ThO2 (110)/AlInAs2 (001) [zincblende (100)] heterostructure
functional: r²SCAN+rVV10 with HSE06 band edges
remark: this method missed its lab check
E_v(ThO2) - E_v(AlInAs2): -3.95 eV
E_c(ThO2) - E_c(AlInAs2): 0.68 eV

MgMn4GaC2 (P-6m2)
functional: r²SCAN + spin-orbit coupling
magnetocrystalline anisotropy coefficient: 0.47 MJ/m³
magnetic anisotropy energy (MAE): 0.070 meV per magnetic atom

RbS3 (P-1)
functional: r²SCAN+rVV10 shifted to the HSE06 gap
n at 589 nm: 2.04

ZnNi5 (Cmmm)
functional: r²SCAN + spin-orbit coupling
magnetocrystalline anisotropy coefficient: 0.28 MJ/m³
magnetic anisotropy energy (MAE): 0.023 meV per magnetic atom
magnetocrystalline anisotropy field μ₀H_A: 1.4 T
dimensionless magnetic hardness (κ): 1.17
upper limit of the energy product: 51 kJ/m³

AuAgLa6 (I4/mmm), Au-197 Moessbauer spectrometry
functional: r2SCAN meta-GGA
electric quadrupole splitting at the gold nucleus: -1.09 mm/s
electric field gradient V_zz at Au: -10.2 ×10²¹ V/m²
Au quadrupolar asymmetry parameter η_Q: 0.00

polar orthorhombic zirconium(IV) oxide, gadolinium at the zirconium position, under the most favorable growth conditions for the defect
functional: r²SCAN with HSE06 band edges
E_f(q = +1, E_F = E_VBM): 1.33 eV
E_f(q = 0, E_F = E_VBM): 1.97 eV
E_f(q = -1, E_F = E_VBM): 2.70 eV

In5AgSe4S4 (P-42m)
functional: HSE06 + spin-orbit coupling
intrinsic σ/τ along the a axis at 600 K: 7.9e-05 ×10¹⁸ per Ω m s
undoped conductivity σ along lattice vector c divided by scattering time τ at 600 K: 6.2e-05 ×10¹⁸ per Ω m s

Ti2Al2BaO8 (P-3), conduction electrons
functional: HSE06 + spin-orbit coupling
remark: The electrons are so heavy that they may hop rather than move in bands, which the calculation assumes
(S²σ/τ)_max at T = 300 K: 19 ×10¹⁰ W/(m K² s)
(S²σ/τ)_max at T = 600 K: 19 ×10¹⁰ W/(m K² s)
(S²σ/τ)_max at T = 900 K: 16 ×10¹⁰ W/(m K² s)

InHf2P3O12 (R-3c), at T = 300 K
functional: r2SCAN meta-GGA
100 × τ_4ph⁻¹/τ_total⁻¹ for heat-carrying modes: 23
percentage contribution of tunneling to thermal conductivity: 45

NbCa2O4 (Pbam)
functional: r²SCAN shifted to the HSE06 gap
n_∞: 2.20
ε_∞: 4.88
n at 589 nm: 2.32
long-wavelength Δn: 0.457
birefringence (λ = 589 nm): 0.710
direct optical absorption onset E_onset at 1 μm⁻¹: 1.90 eV

Bi2Ge2Se5 (P-3m1), conduction electrons
functional: r²SCAN + spin-orbit coupling
remark: The undoped crystal's own electrons and holes change the coefficient by 10 μV/K or more up to 10¹⁹ per cm³ at 600 K and up to 10²⁰ at 900 K, and the second set's often at heavier doping and lower temperature too. Those values, of which some even have their sign reversed, hang on the gap, and on giving electrons and holes the same relaxation time. r2SCAN usually makes a gap too narrow. HSE06 gives these bands a gap of 0.39 eV
Seebeck coefficient (1e+19 cm⁻³ doping, 900 K): -5 μV K⁻¹

AuSe6Cl2 (P-1)
functional: r²SCAN+rVV10
electric field gradient V_zz at Au: 20.5 ×10²¹ V/m²
Au quadrupolar asymmetry parameter η_Q: 0.12
magnitude of e²qQ/h at the Au site: 272 MHz
maximum gold nuclear quadrupole resonance (NQR) frequency: 136 MHz